crystal, symmetry, system, functional, remark, result
HfNAt, -, "O substituting for N in a sheet, 1 in 8", HSE06, -, calculated largest energy gap near the Fermi level 1.747 eV; calculated gap between the highest occupied and lowest unoccupied levels 0.000 eV
Ta2W2S7Se, "Cm, monoclinic", -, MS1, doubtful: it includes the strain energy of another functional's geometry, enthalpy of formation -0.8 eV per atom